Σ11 (441)/(-2-25)[1-10] asymmetric tilt grain boundary in bcc Mo | DFT (r2SCAN) | d_min(Mo-Mo): 2.41 angstrom
(112)[1-10] symmetric tilt GB in C11b-structure MoSi2 | DFT (r2SCAN) | d_min(Mo-Mo): 3.16 angstrom | nearest-neighbour Mo–Si spacing (minimum): 2.44 angstrom | d_min(Si-Si): 2.26 angstrom